Calculated properties

formula	space group	method	remark	formation energy from the elements [eV per atom]
Pb₃Ge₅	Pm	DFT-r2SCAN	-	0.2
WVSe4	P-6m2	DFT-r2SCAN	doubtful: it includes the strain energy of another functional's geometry	-0.7
yttrium niobate	Cmmm	DFT-PBEsol	-	-3.1
C16 RhZr₂	-	DFT-r2SCAN	-	-0.6